crystal & space group & case & theory & remark & ΔE_sub [eV] \\
\hline
Ti2AlC MAX phase & P63/mmc & Pb substituting for Ti, 1 in 16 & HSE06 & - & 5.3 \\
Y2CdSe4 & I41/amd & S substituting for Se, 1 in 16 & r²SCAN & doubtful: it includes the strain energy of another functional's geometry & -0.3 \\
SnHgAs2 & #122 & Ge-on-Sn substitution, site fraction 1/8 & LDA & doubtful: it includes the strain energy of another functional's geometry & 0.2 \\
Sc4C3 & #220 & Ti-on-Sc substitution, site fraction 1/32 & HSE06 & doubtful: it includes the strain energy of another functional's geometry & 0.7 \\
Ta4Hf3C7 & #2 & W-on-Hf substitution (site 2 of 2), site fraction 1/6 & r2SCAN+rVV10 & - & 2.9 \\
beta1-AlCu3 & #225 & vanadium-on-Cu substitution (next to 4 Al and 4 Cu), site fraction 1/24 & PBEsol & - & 1.1 \\
YBO2Se & #36 & Cl-on-O substitution (next to 2 B), site fraction 1/12 & HSE06 & doubtful: it includes the strain energy of another functional's geometry & 6.9 \\
ordered In0.25Ga0.5Al0.25P & #82 & Se-on-P substitution, site fraction 1/16 & r2SCAN+D3(BJ) & - & 0.8 \\
ZnPt14V & #123 & Au-on-Pt substitution (site 1 of 5), site fraction 1/28 & PBEsol & - & 0.0 \\
BaPt2 & Fd-3m & Pd substituting for Pt, 1 in 16 & LDA & doubtful: it includes the strain energy of another functional's geometry & 0.2 \\
Mn3N2 & P4/mmm & Ti substituting for Mn (5-fold site), 1 in 24 & PBEsol & - & -2.6 \\
L12 Cu3Pd & #221 & Mg-on-Pd substitution, site fraction 1/8 & MACE-MPA-0 (machine-learned potential) & - & 0.1 \\